First-principles data

r2SCAN-D4//ωB97X-D3(BJ) (ωB97X-V for some structures) gives the gas-phase reaction Ru(C6H6) + Si(OH)(NH2)3 → RuH(OSi(NH2)3)(C6H6) (second reactant: a molecular model of a silanol on nitride; surface modeled: silicon nitride) (remark: not checked against measurements; another of the model's groups binds in the highest saddle, which may lie too low) an activation enthalpy at 298 K (from separated reactants, triplet path) of -39.3 kJ/mol.